Simulation summary

DFT (r2SCAN) run on TaCoCuAl in F-43m finished: bulk modulus B = 203 GPa
r²SCAN+D3(BJ) run on 2H-NbS2 in P63/mmc, +2% uniaxial strain along [11-20] finished: lowest Γ-point phonon frequency excluding acoustic modes (imaginary reported as negative) = 33.67 cm^-1
DFT (r2SCAN) run on PdTl2Cl6 in Fm-3m finished: effective mass of electrons = 0.65 m_0
DFT-PBEsol run on W3Rh in Pm-3n finished: electronic DOS in a window of about ±0.2 eV centered on the Fermi energy = 1.111 states/eV per atom, Hill shear modulus = 130.7 GPa, VRH-averaged elastic modulus E = 344.7 GPa, elastic tensor component C11 = 613.5 GPa, elastic tensor component C12 = 167.4 GPa, elastic tensor component C44 = 90.01 GPa
DFT-PBEsol run on rhombohedral Y2Ga2AlN5 in R-3m, #166, in the Y2Sc2AlN5 lattice finished: lowest Γ-point phonon frequency excluding acoustic modes (imaginary reported as negative) = -213.6 cm^-1
SOGGA run on tetragonal Mg3ZrAg4 in P4/mmm, #123 finished: E_f = -0.15 eV atom⁻¹
DFT-PBEsol run on trigonal YTiAu2Ge2 in P3m1, #156, in the YScAu2Ge2 lattice finished: electronic DOS in a window of about ±0.2 eV centered on the Fermi energy = 0.574 states/eV per atom, spin polarization ratio near the Fermi energy = 51.39 %, highest spin moment of any atom = 0.819 Bohr magnetons
HISS run on orthorhombic AgAuCuTaTe4 in P222, #16 finished: calculated energy gap = 1.81 eV
DFT (r2SCAN) run on TiZrCN in R3m, on the lattice of HfZrCN finished: room-temperature resistivity = 30.1 μΩ-cm
DFT (r2SCAN) run on tetragonal CdSiP2 in I-42d, #122 finished: mean atomic volume = 21.2 A^3/atom
rSCAN run on Zr3N in R-3c finished: electronic DOS in a window of about ±0.2 eV centered on the Fermi energy = 0.761 states/eV per atom
MACE-MPA-0 (machine-learned potential) run on tetragonal CuGa2S4 in I-4, #82 finished: mean atomic volume = 20.7 A^3/atom
r²SCAN+D3(BJ)-ATM run on trigonal ordered Mg0.25Cd0.75Te in P3m1, #156 finished: E_f = -0.66 eV atom⁻¹
DFT (r2SCAN) run on trigonal Cu2Al3 in P-3m1, #164 finished: c-axis resistivity scaling figure of merit (ρ_0λ) = 15.41 10⁻¹⁶ Ω m²
hybrid DFT (HSE06) run on tetragonal NaAuS2 in P4/mbm, #127 finished: calculated direct band gap = 1.914 eV
PET-MAD-S 1.6 (machine-learned potential) run on cubic Cs2NaCdF6 in Fm-3m, #225, biaxially strained by +3.6% in the (001) plane finished: lowest Γ-point phonon frequency excluding acoustic modes (imaginary reported as negative) = 63.42 cm^-1